Simulation summary

compound; symmetry; case; theory; remark; result
InAlO3; Cc; -; SevenNet-0 (machine-learned potential); -; "shear modulus (Hill average) 37.65 GPa; Young's modulus (Hill average) 98.39 GPa; Poisson's ratio (Hill average) 0.307; longitudinal speed of sound in a polycrystal 5.763 km/s; transverse speed of sound in a polycrystal 3.043 km/s; elastic Debye temperature 406.2 K"
Al3P2As; P3m1; (11-20) surface plane, 9.8 Å slab; PBE+D3(BJ); -; calculated smallest direct gap 1.052 eV
In4Ga2Se5S; Cm; -; HSE06@PBE; -; calculated smallest direct gap 1.132 eV
Bi2TeSSe; -; nanosheet; PBEsol; -; ionization potential 5.91 eV
In; P63/mmc; -; rSCAN; -; density of states within about 0.4 eV of the Fermi level 0.468 states/eV per atom
Au9HgSn2; C2; (100) surface, 8.7 Å film; PBE+D3(BJ); doubtful: it includes the strain energy of another functional's geometry; surface energy 1.02 J/m2
Nb2AsP; Imm2; -; PBE; doubtful: it includes the strain energy of another functional's geometry; formation energy -0.82 eV/atom
Zr2GeSiO8; I-4; -; SevenNet-l3i5 (machine-learned potential); -; "elastic constant C44 66.01 GPa; Poisson's ratio (Hill average) 0.332; longitudinal speed of sound in a polycrystal 7.730 km/s; transverse speed of sound in a polycrystal 3.878 km/s; elastic Debye temperature 591.4 K"